Calculations on a slab model of the orthorhombic Pca21 Hf0.5Zr0.5O2 (101) surface (free-standing, 6 cation layers) ([001] polar axis, Hf and Zr on alternating atomic planes, coverage per 37 Å² of 1 OH⁻ (positive face) and 1 H⁺ (negative face)) with HSE06 on r2SCAN+rVV10 geometries (remark: not checked against measurements; the bare film is only metastable) yield an energy of reaction of the pristine film with H2O, per charge pair formed on its faces (negative if exothermic) of -2.330 eV.
Calculations on an O atom (bonded to 2 In and 1 Ga; 3.69 Å from the defect) at an O vacancy (charge +2; the missing O was bonded to 2 In and 1 Ga; nearest metals Ga at 2.1 Å, In at 2.4 Å, In at 2.4 Å, Zn at 2.9 Å and In at 3.5 Å) in a-In–Ga–Zn–O with cation ratio In:Ga:Zn = 10:1:1 with r2SCAN (remark: not checked against measurements; a learned potential made the glass; without the cell's charged background, about 0.2 eV higher per unit of positive charge; with the core hole its sign may differ) yield an initial-state O 1s binding energy relative to the average for oxygen in the defect-free film of 0.28 eV and an O 1s binding energy shift in the initial-state approximation, relative to the same atom without the defect of 0.41 eV.
With LAK with a full core hole on r2SCAN geometries, we obtain for an O atom (neighbours In at 2.06 Å (which has 6 O), In at 2.10 Å (5 O), In at 2.15 Å (6 O)) in non-crystalline In-Zn oxide of metal composition In:Zn = 2:1 (sample 1, generated by quenching, no defect introduced, smeared by 1 eV, energy axis anchored to the peak position measured for ZnO) (remark: such values missed their lab check; a learned potential made the glass) an O K-edge onset energy (σ = 0.25 Mb) of 530.98 eV, an absorption-weighted mean photon energy ⟨E⟩ at the O K edge from 528 to 548 eV of 538.21 eV, a X-ray absorption peak energy E_p (O K edge, 1st of 3 peaks) of 532.9 eV, an absorption peak position E_peak at the O K edge (peak 2 of 3) of 536.2 eV and an O K-edge absorption peak energy (3rd of 3 peaks) of 539.2 eV.
Calculations on one Nb atom on free-standing monolayer h-BN with a 21.8° tilt boundary of pentagons and heptagons, with N-N bonds with rev-vdW-DF2 on r2SCAN+rVV10 geometries (remark: the same calculation in r2SCAN+rVV10 missed its lab check) yield a binding energy at the most stable site, relative to the free atom (positive = bound) of 3.99 eV and a ΔE at the most stable site, relative to an adatom on the defect-free sheet of -2.96 eV.
Calculations on an In atom (bonded to 6 O at 2.13 to 2.23 Å) in non-crystalline In-Zn oxide of metal composition In:Zn = 1:5 (pristine, quenched model 3) with LAK on r2SCAN geometries (remark: such values missed their lab check, which had only other elements; a learned potential made the glass) yield an indium-115 quadrupolar coupling C_Q of 96 MHz.
Calculations on a reconstruction of the F-bearing fluorinated (-111) facet of m-HfO2, after HF adsorption (1.5 molecules nm⁻²) (simulation cell with a 1.31 nm² cross-section parallel to the surface) with rev-vdW-DF2//r2SCAN+rVV10 (remark: a rebuilt layer, which a real surface needn't reach) yield a change in the vacuum level from the unmodified surface, with potentials aligned deep in the slab of -0.26 eV.
With DD-PBE0 on HSE06 geometries, we obtain for a substitutional vanadium impurity at the yttrium site in cubic Y2O3 in #206 (charge -1, spin 3/2, on the Y site with 6 O at a mean 2.28 Å, about S6 symmetry, nucleus: V with 6 O at 2.27 Å, part of the defect and with the most spin) (remark: not checked against measurements) an eQV_zz/h (⁵¹V) of -0.70 MHz.
With HSE06, we obtain for a vacant Si site near the boundary between Si2N2O and a Si(001) substrate (0.9 Å into the Si from interface 2, at a site bonded to 1 N + 1 O + 2 Si, Fermi level at the VBM of Si, against Si) (remark: one site in one model; its rebonding leaves an atom further out short of a bond; not checked against measurements) an E_form(q = +2) of 2.67 eV.
With RPBE//r2SCAN+rVV10, we obtain for the reaction HI(g) → I(surface) + 1/2 H2(g) on InP (110) surface, bare before adsorption, with 10.9 × 10¹⁴ I atoms/cm² adsorbed (simulation cell with a 1.47 nm² cross-section parallel to the surface) (remark: r2SCAN+rVV10 missed its lab check on metals; a rebuilt layer, which a real surface needn't reach) a mean energy of reaction for building up this coverage from zero of -0.44 eV.
Calculations on the reaction Cu* + Br* + HCl(g) → CuCl* + HBr(g) at a top Cu atom (originally bonded to 3 Br) on CuBr(110) (simulation cell with a 1.78 nm² cross-section parallel to the surface) with r2SCAN+rVV10 (remark: not checked against measurements; the whole slab distorted, so it may not be the real surface) yield a ligand uptake energy (negative = exothermic) of 0.22 eV.
Calculations on a Zn atom (bonded to 3 O; to 4 O without the defect; 2.56 Å from the defect) at interstitial H (charge +1; as a hydroxyl; nearest metals In at 2.6 Å, Zn at 2.6 Å, In at 2.6 Å, In at 2.7 Å and In at 3.2 Å) in amorphous In-Zn oxide (In:Zn = 1:1) with LAK on r2SCAN geometries (remark: such values missed their lab check; a learned potential made the glass) yield a ⁶⁷Zn NMR quadrupolar coupling parameter C_Q of 58.0 MHz.
With optB86b-vdW, we obtain for a 5-layer stack of H-MoTe2 in AbA BcB CaC BcB CaC stacking (sites lettered from the bottom, anions in capitals) (remark: not checked against measurements) a computed E_gap of 0.83 eV.
Calculations on the reaction Ru(PhEt)(chd)* → Ru(PhEt)* + chd* on Ru(10-15) precovered with 5.9 CO per nm² (1.69 nm² cell, PhEt: ethylbenzene, chd: 1,3-cyclohexadiene) with harmonic transition-state theory on rev-vdW-DF2 (remark: this method missed its lab check on clean surfaces' barriers; the barrier may be far too high, as the path may not begin at the reactant's lowest pose; the barrier may be far too high, as the top wasn't joined to the reactant; no saddle, as the path falls straight to the products; may be too fast, as any rise to the separated fragments isn't counted) yield a decadic logarithm of the reactive sticking coefficient at 300 °C in the absence of blocking by the layer of 0.0.
Calculations on a bilayer of WSiGeN4 (N-Si-N-W-N-Ge-N from the bottom) on MoSi2N4 in AbBcBbA BcCaCcB stacking (stacking notation starts at the bottom, capitals mark anions, common in-plane lattice imposed on the layers) with optB86b-vdW (remark: not checked against measurements) yield a perpendicular distance between facing atomic planes of neighbouring layers of 2.986 Å, a Δφ (electrostatic potential in vacuum, above minus below) of -392.1 mV, a frequency of the shearing vibration between rigid layers of 16.4 cm⁻¹ and a rigid-layer breathing mode frequency of 29.6 cm⁻¹.
With r2SCAN, we obtain for interstitial H near the interface of pseudomorphic In0.5Ga0.5P on GaAs(001) (4.2 Å into the GaAs from interface 1, bonded to 1 As + 1 Ga at charge +1, bonded to 1 Ga at charge -1) (remark: one site in one model; shallow levels aren't counted) a stable defect charge at E_F − E_V = 0, with E_V that of GaAs of 1 e and a q(E_F = E_CBM), GaAs of -1 e.
Calculations on an O atom (bonded to 1 In and 2 Ga; 2.91 Å from the defect) at an O vacancy holding one H (charge -1; as H on metal; the missing O was bonded to 1 In, 2 Ga and 1 Zn; nearest metals Zn at 2.1 Å, In at 2.2 Å, Ga at 2.2 Å, Ga at 2.8 Å and Zn at 3.1 Å) in a-In–Ga–Zn–O with cation ratio In:Ga:Zn = 1:4:1 with r2SCAN (remark: not checked against measurements; a learned potential made the glass; it may ionize in a larger cell; metals trap two of the electrons, and in HSE06 such forms are almost never as stable as charge +1; without the cell's charged background, about 0.2 eV higher per unit of positive charge; with the core hole its sign may differ) yield an initial-state O 1s binding energy relative to the average for oxygen in the defect-free film of 0.17 eV and an O 1s binding energy shift in the initial-state approximation, relative to the same atom without the defect of 0.25 eV.
With ωB97X-D3(BJ), we obtain for gaseous NiMe2(cod) (name: (1,5-cyclooctadiene)dimethylnickel) a Hirshfeld charge of the nickel atom of 0.08 e, a Hirshfeld fragment charge per coordinated methyl group of -0.16 e and a Hirshfeld charge on the 1,5-cyclooctadiene ligand of 0.25 e.
With HSE06 on r2SCAN geometries, we obtain for an O atom (bonded to 1 In and 1 Ga; to 2 In and 1 Ga without the defect; 3.92 Å from the defect) at interstitial H (charge -1; as a hydroxyl; nearest metals In at 2.6 Å, In at 2.7 Å, In at 2.7 Å, In at 3.0 Å and In at 3.1 Å) in a-In–Ga–Zn–O with cation ratio In:Ga:Zn = 4:1:1 (remark: such values missed their lab check; a learned potential made the glass; it may ionize in a larger cell; metals trap two of the electrons, and in HSE06 such forms are almost never as stable as charge +1) a C_Q (e²qQ/h) of ¹⁷O of -4.80 MHz.
With DD-r2SCAN, we obtain for a substitutional phosphorus impurity at the silicon site neighboring a substitutional phosphorus impurity at the silicon site in beta-Si3N4 (net magnetization 1 μB (q = +1), 0 μB (q = 0), metastable geometry for q = 0) (remark: one charge is never the lowest (negative U)) a mass-weighted lattice relaxation ΔQ between the +1 and 0 charge states of 2.46 amu^½ Å and a maximum atomic displacement between charge states +1 and 0 of 0.50 Å.
With RPBE//rev-vdW-DF2, we obtain for NiCl adsorbed on Ni/Si-terminated NiSi(111) precovered with 6.9 Cl per nm² (1.16 nm² cell) (remark: the same calculation in rev-vdW-DF2 missed its lab check on clean surfaces; the layer rearranges into a higher form than its reference, and a lower one may exist) a formation energy referenced to solid Ni and gas-phase HCl and H2 of -0.36 eV and a change in adsorption energy relative to the clean surface (positive = weaker binding) of 1.25 eV.
Calculations on the reaction NiCl2* → NiCl* + Cl* on Si-terminated NiSi2(111) precovered with 6.1 I per nm² (1.15 nm² cell) with rev-vdW-DF2 (remark: this method missed its lab check on clean surfaces' barriers; any barrier to entering the layer is left out; further bonds break past the saddle) yield an apparent activation energy relative to the gas-phase reactant of -2.86 eV.
Calculations on a substitutional phosphorus impurity at the oxygen site in β-Ga2O3 in #12 (oxygen site having 3 gallium neighbours, mean distance 1.91 Å, excess of spin-up over spin-down worth 0 μB at charge +1 and 1 μB at charge 0, charge +1 relaxed to a metastable form) with HISS (remark: a lower electronic state was found; one charge is never the lowest (negative U); one vibration describes it poorly; from an extrapolated curve; such barriers missed their lab check, and real ones can be far lower) yield a classical e⁻ capture barrier (CCD curve crossing, q_initial = +1) of 0.29 eV and an E_b (Marcus), electron capture, q = +1 of 0.10 eV.
Calculations on heavily doped InGaZnO4 (R3m) in which 1.4×10²¹ boron atoms per cm³ replace 11.1% of the indium atoms (Ga and Zn in different layers, q = 0 dopant with periodic images, r2SCAN lattice of the undoped host, site point group m) with r2SCAN (remark: not checked against measurements; the cell's shape limits the site symmetry; another form is close in energy, and other methods may prefer it) yield an average distance from B to its nearest neighbors of 2.213 Å, a shortest bond length around B of 1.420 Å, a longest bond length around B of 3.008 Å, a B off-center displacement of 1.00 Å and a mean NN distance d_NN of the replaced atom (undoped host) of 2.188 Å.
Calculations on a surface O atom (bonded to 2 Ti, and to O of the adsorbate; 2.0 Å below the adsorbate-free surface's top heavy atom) beside adsorbed atomic O on OH-terminated anatase TiO2(001) (4.7 terminal OH nm⁻²) (surface concentration Γ = 0.78 nm⁻²) with r2SCAN on r2SCAN+rVV10 geometries (remark: the real surface's full reconstruction is left out; a bond of the surface opens; less sure, as electrons probably drifted into a level that the hole pulls down) yield a net Bader charge of the core-ionized oxygen atom, core-hole charge included of -0.35 e.